Task: estimate the r²SCAN+D4 result for As$_{3}$Y$_{4}$ in R$\bar{3}$m.
Answer: calculated density 5.17 g/cm^3, energy above the convex hull of competing phases 55 meV/atom and density of states at the Fermi level 0.39 per eV per atom

Task: estimate the DFT-r2SCAN result for Hf$_{2}$N$_{4}$Zr in Cmcm.
Answer: calculated density 9.99 g/cm^3, energy above the convex hull of competing phases -5 meV/atom and cohesive energy of the solid 7.22 eV/atom

Task: estimate the r²SCAN+rVV10 result for CsYHgSe3 in Cmcm.
Answer: calculated density 5.90 g/cm^3, energy above the convex hull of competing phases -12 meV/atom and cohesive energy of the solid 3.78 eV/atom
When CsYHgSe3 (Cmcm) is measured, the density is 5.954 g/cm³ (orthorhombic, single crystal, 153 K, calculated from X-ray cell).

Q: What does r²SCAN+rVV10 give for AsInSe in Cmc2$_{1}$?
A: The calculated density is 5.00 g/cm^3, the energy above the convex hull of competing phases is 60 meV/atom and the cohesive energy of the solid is 3.20 eV/atom.

Q: What does r²SCAN+rVV10 give for As$_{2}$Ge$_{3}$P in C2/m?
A: The calculated density is 4.83 g/cm^3, the energy above the convex hull of competing phases is 0 meV/atom and the cohesive energy of the solid is 3.69 eV/atom.

Q: What does DFT-r2SCAN give for Hf$_{2}$Mn$_{3}$Ta in P6$_{3}$/mmc?
A: The calculated density is 11.67 g/cm^3, the energy above the convex hull of competing phases is 12 meV/atom, the cohesive energy of the solid is 5.19 eV/atom and the density of states at the Fermi level is 0.75 per eV per atom.

Q: What does r²SCAN+rVV10 give for monoclinic germanium arsenide in C2/m?
A: The calculated density is 5.19 g/cm^3, the energy above the convex hull of competing phases is -12 meV/atom and the cohesive energy of the solid is 3.62 eV/atom.
Measurements on it find a density of 5.37 g/cm³ (SiAs type, directly measured density).

Q: What does DFT-r2SCAN give for GaO$_{6}$Y$_{3}$ in Cmc2$_{1}$?
A: The calculated density is 5.42 g/cm^3, the energy above the convex hull of competing phases is 1 meV/atom and the cohesive energy of the solid is 6.67 eV/atom.

Q: What does DFT-r2SCAN give for Ba2CuSn3 in Fmmm?
A: The calculated density is 5.86 g/cm^3, the energy above the convex hull of competing phases is 4 meV/atom, the cohesive energy of the solid is 3.58 eV/atom and the density of states at the Fermi level is 0.20 per eV per atom.

Task: estimate the vdW-DF-cx result for IrTe2 in P-3m1.
Answer: calculated density 10.32 g/cm^3, energy above the convex hull of competing phases 27 meV/atom and density of states at the Fermi level 0.58 per eV per atom
Experiment gives IrTe2 (P-3m1) a density of 10.3 g/cm³ (X-ray density).

Task: estimate the DFT-r2SCAN result for PbYb in P4/mmm.
Answer: calculated density 11.15 g/cm^3, energy above the convex hull of competing phases -18 meV/atom and cohesive energy of the solid 3.06 eV/atom

Q: What does DFT-r2SCAN give for AuSr$_{2}$ in Pnnm?
A: The calculated density is 4.95 g/cm^3, the energy above the convex hull of competing phases is 2 meV/atom, the cohesive energy of the solid is 2.93 eV/atom and the density of states at the Fermi level is 0.55 per eV per atom.

Task: estimate the DFT-r2SCAN result for Cu$_{2}$Ge$_{4}$Th$_{3}$ in C2/m.
Answer: calculated density 9.72 g/cm^3, energy above the convex hull of competing phases -17 meV/atom, cohesive energy of the solid 5.29 eV/atom and density of states at the Fermi level 0.23 per eV per atom

Q: What does DFT-r2SCAN give for B$_{5}$Er$_{3}$O$_{12}$ in Pmna?
A: The calculated density is 6.79 g/cm^3 and the energy above the convex hull of competing phases is 10 meV/atom.

Q: What does DFT-r2SCAN give for Ni$_{2}$PtSi$_{4}$ in R$\bar{3}$m?
A: The calculated density is 7.43 g/cm^3, the energy above the convex hull of competing phases is 2 meV/atom, the cohesive energy of the solid is 5.28 eV/atom and the density of states at the Fermi level is 0.25 per eV per atom.

Q: What does DFT-r2SCAN give for HgRh$_{4}$Y$_{3}$ in R$\bar{3}$m?
A: The calculated density is 9.65 g/cm^3, the energy above the convex hull of competing phases is 33 meV/atom, the cohesive energy of the solid is 5.05 eV/atom and the density of states at the Fermi level is 0.28 per eV per atom.

Task: estimate the r²SCAN+rVV10 result for Ca$_{2}$GeS$_{4}$ in Pnma.
Answer: calculated density 2.67 g/cm^3, energy above the convex hull of competing phases -21 meV/atom and cohesive energy of the solid 4.57 eV/atom
Experimentally, it has a density of 2.58 g/cm³ (orthorhombic).

Q: What does DFT-r2SCAN give for SiW in Cmcm?
A: The calculated density is 12.48 g/cm^3, the energy above the convex hull of competing phases is 194 meV/atom, the cohesive energy of the solid is 6.36 eV/atom and the density of states at the Fermi level is 0.34 per eV per atom.

Task: estimate the r²SCAN+rVV10 result for thiospinel CuIr2S4 in Fd-3m.
Answer: calculated density 8.09 g/cm^3, energy above the convex hull of competing phases -15 meV/atom, cohesive energy of the solid 5.01 eV/atom and density of states at the Fermi level 0.54 per eV per atom
Experiment gives it a density of 7.84 g/cm³ (cuproiridisite).

Task: estimate the DFT-r2SCAN result for ErFeSi in P4/nmm.
Answer: calculated density 7.81 g/cm^3, energy above the convex hull of competing phases 33 meV/atom and density of states at the Fermi level 0.33 per eV per atom

Task: estimate the r²SCAN+rVV10 result for MgTe$_{2}$Zn in Pmn2$_{1}$.
Answer: calculated density 4.67 g/cm^3, energy above the convex hull of competing phases 15 meV/atom and cohesive energy of the solid 2.89 eV/atom

Task: estimate the DFT-r2SCAN result for CsTe$_{4}$ in P2$_{1}$/c.
Answer: calculated density 5.03 g/cm^3, energy above the convex hull of competing phases -1 meV/atom and cohesive energy of the solid 2.44 eV/atom

Q: What does DFT-r2SCAN give for ternary skutterudite Rh2Ge3Se3 in R-3?
A: The calculated density is 6.92 g/cm^3, the energy above the convex hull of competing phases is -57 meV/atom and the cohesive energy of the solid is 4.31 eV/atom.
Measurements on RhGe1.5Se1.5 (alloy, skutterudite-type, ordered anions, R-3) find a density of 7.03 g/cm³ (298 K, X-ray density).

Task: estimate the DFT-r2SCAN result for tetradymite-type Hf2PTe2 in R-3m.
Answer: calculated density 8.27 g/cm^3, energy above the convex hull of competing phases 1 meV/atom and density of states at the Fermi level 0.28 per eV per atom

Task: estimate the DFT-r2SCAN result for TmMg3Au2 in P-62m.
Answer: calculated density 8.53 g/cm^3, energy above the convex hull of competing phases -17 meV/atom and density of states at the Fermi level 0.38 per eV per atom

Q: What does DFT-r2SCAN give for CoNiV$_{6}$ in Pm$\bar{3}$?
A: The calculated density is 7.11 g/cm^3, the energy above the convex hull of competing phases is 3 meV/atom, the cohesive energy of the solid is 4.84 eV/atom and the density of states at the Fermi level is 0.98 per eV per atom.

Q: What does DFT-r2SCAN give for cubic strontium disilicide?
A: The calculated density is 3.41 g/cm^3, the energy above the convex hull of competing phases is -31 meV/atom, the cohesive energy of the solid is 4.13 eV/atom and the density of states at the Fermi level is 0.11 per eV per atom.
When it is measured, the density is 3.35 g/cm³ (cubic).

Q: What does r²SCAN+rVV10 give for erbium orthoborate in C2/c?
A: The calculated density is 7.14 g/cm^3 and the energy above the convex hull of competing phases is -53 meV/atom.

Task: estimate the DFT-r2SCAN result for Ag$_{3}$Se$_{3}$Sm in R$\bar{3}$.
Answer: calculated density 6.96 g/cm^3 and energy above the convex hull of competing phases 13 meV/atom

Q: What does DFT-r2SCAN give for YNiC2 in Amm2?
A: The calculated density is 5.88 g/cm^3, the energy above the convex hull of competing phases is -67 meV/atom, the cohesive energy of the solid is 6.44 eV/atom and the density of states at the Fermi level is 0.27 per eV per atom.

Task: estimate the r²SCAN+rVV10 result for CuGa$_{5}$Te$_{8}$ in P$\bar{4}$2m.
Answer: calculated density 5.72 g/cm^3, energy above the convex hull of competing phases 7 meV/atom and cohesive energy of the solid 3.17 eV/atom

Q: What does DFT-r2SCAN give for HgMg$_{3}$Te$_{4}$ in I$\bar{4}$2m?
A: The calculated density is 4.76 g/cm^3, the energy above the convex hull of competing phases is 10 meV/atom and the cohesive energy of the solid is 2.67 eV/atom.